{"formula": "thermal ALD of TiSi on Si-terminated TiSi(210) (axes b < c < a) from Ti(N(CH3)2)3Cp, then SiH3Cl", "case": "doses: 10 Pa for 2 s then 100 Pa for 10 s, with 5 s purges", "xc": "a mean-field microkinetic model on rev-vdW-DF2 (worse than guessing on published processes)", "remark": "this model missed its lab check; the model has no sink for the precursor's carbon, so any that stays limits growth; no growth of TiSi, with solid SiC favoured; that may be false, as this functional puts deposition too far uphill", "net Si atom uptake per ALD cycle at 400 °C [atoms/nm²]": 0.00, "net Ti atom uptake per ALD cycle at 400 °C [atoms/nm²]": 0.00}
{"formula": "thermal atomic layer deposition of NiSi on the Ni/Si-terminated NiSi(111) surface using Ni(iPr-DAD)2 followed by SiH2I2", "case": "doses: 10 Pa for 2 s then 100 Pa for 10 s, with 5 s purges, iPr-dad: 1,4-diisopropyl-1,4-diazabutadiene", "xc": "a mean-field microkinetic model on r2SCAN+rVV10//rev-vdW-DF2 (worse than guessing on published processes)", "remark": "this model missed its lab check; growth from the precursor alone may be false; the model has no sink for the precursor's carbon, so any that stays limits growth; some by-products' volatility is assumed; no growth of NiSi, with solid Si3N4 favoured; that may be false, as this functional puts deposition too far uphill", "net Si atom uptake per ALD cycle at 100 °C [atoms/nm²]": 0.00, "net Si atom uptake per ALD cycle at 200 °C [atoms/nm²]": 0.017}
{"formula": "thermal ALD of CoSi on Co/Si-terminated CoSi(100) from Co(acac)3, then SiHCl3, then H2", "case": "doses: 10 Pa for 2 s then 100 Pa for 10 s then 100 Pa for 10 s, with 5 s purges, acac: acetylacetonate", "xc": "a mean-field microkinetic model on r2SCAN+rVV10//rev-vdW-DF2 (worse than guessing on published processes)", "remark": "this model missed its lab check; the model has no sink for the precursor's carbon, so any that stays limits growth; some by-products' volatility is assumed; the slab's lower magnetic state isn't used; no growth of CoSi, with solid SiO2 favoured; that may be false, as this functional puts deposition too far uphill", "net Si atom uptake per ALD cycle at 100 °C [atoms/nm²]": 0.013}
{"formula": "thermal ALD of TiSi2 on Si-terminated C49-TiSi2(021) (axes a < c < b) from Ti(C6H6)2, then SiH3CH3", "case": "doses: 10 Pa for 2 s then 100 Pa for 10 s, with 5 s purges", "xc": "a mean-field microkinetic model on r2SCAN+rVV10//rev-vdW-DF2 (worse than guessing on published processes)", "remark": "this model missed its lab check; growth from the precursor alone may be false; the model has no sink for the precursor's carbon, so any that stays limits growth; no growth of TiSi2, with solid SiC favoured; that may be false, as this functional puts deposition too far uphill; the lack of growth may be false, as a ligand can't leave in the model", "net Si atom uptake per ALD cycle at 100 °C [atoms/nm²]": 0.00, "net Ti atom uptake per ALD cycle at 100 °C [atoms/nm²]": 0.00, "net Si atom uptake per ALD cycle at 200 °C [atoms/nm²]": 0.00, "net Ti atom uptake per ALD cycle at 200 °C [atoms/nm²]": 0.00, "net Si atom uptake per ALD cycle at 300 °C [atoms/nm²]": 0.00, "net Ti atom uptake per ALD cycle at 300 °C [atoms/nm²]": 0.00}